First-principles data

* BN in P-6m2, -4.5% biaxial strain in the (0001) plane: optB88-vdW mean electron mass 0.73 electron masses